Calculated properties

When ordered SnW0.5Mo0.5Se4 (P3m1, no. 156) (sheared by +6.75% between the [0001] and [1-100] axes) is calculated with r2SCAN+rVV10, the density of states within about 0.4 eV of the Fermi energy is 0.229 states/eV per atom.
When HfV5 (Cmmm, no. 65) is calculated with PBEsol, the ρ_calc is 8.361 g/cm^3, the average nearest-neighbour interatomic distance is 2.506 Å, the length of lattice vector a is 4.433 Å, the lattice parameter b is 12.72 Å, the unit-cell edge length c is 3.051 Å and the ⟨d⟩ from the Hf site to its 14 NNs is 2.881 Å.